Calculated properties

HISS predicts that a (110) slab of TaMn [Pm-3m] (6.4 Å thick film) has a work function φ of 4.8 eV.

MACE-MPA-0 (machine-learned potential) predicts that neutral interstitial Zn in Cd4ZnTe5 [I-4] (30 atoms per supercell, pure elements as reference) has an E_f of 1.6 eV.

SevenNet-l3i5 (machine-learned potential) predicts that Ca7ZnRu2O12 [R32] has a bulk elastic modulus of 106 GPa.

r2SCAN predicts that Ti3Si2Ge4 [C2] has an average volume per atom of 15 Å³ per atom.

r2SCAN+SOC predicts that a neutral S vacancy (next to 1 Ge and 2 Sb) in Ge2SbS3 [P-1] (36-atom cell) has a D(E) averaged from about 0.4 eV below to about 0.4 eV above E_F of 0.198 states/eV per atom.

r2SCAN gives a (101) slab of Y5Sc4Rh4 [I4/m] (11.8 Å thick film) an average distance from each atom to its closest neighbor of 2.701 angstrom, a distance between the top and bottom atomic planes of the slab of 11.11 angstrom and a minimum distance between any two atoms of 2.485 angstrom.

HSE06 gives a (11-20) slab of CdHgZn3Te5 [R3m] (6.6 Å thick film) a calculated E_gap of 2.2 eV.

r2SCAN predicts that Mg substituting for Zn in BaLaZn2Si2 [P-3m1] (1 in 8) has a substitution energy E_sub of 0.7 eV.

In the lab, undoped CdSiAs2 (I-42d) shows a band gap of 1.6 eV. HSE06 predicts that substitutional Te on the Cd site in chalcopyrite cadmium silicon arsenide (1 in every 8 substituted) has a calculated widest gap in the density of states around E_F of 0.761 eV and a calculated energy of the lowest unoccupied state relative to the highest occupied state of 0.761 eV.

PBEsol predicts that Ca3TaNb3N8 [R-3m] has a single-crystal elastic constant C33 of 324.6 GPa, a single-crystal elastic constant C44 of 111.5 GPa and a Poisson's ratio (Hill) of 0.208.

PBEsol gives a (110) slab of CaBiO2Cl [P21/m] (10.2 Å thick film) an IP of 6.2 eV.

HSE12 predicts that a (11-20) slab of FeCo6Pd [P3m1] (5.0 Å thick film) (remark: doubtful: the run may have ended in a false, metastable or unconverged electronic or spin state) has a D(E) averaged from about 0.2 eV below to about 0.2 eV above E_F of 0.141 states/eV per atom and a spin polarisation of the electronic states near the Fermi level of 64.57 %.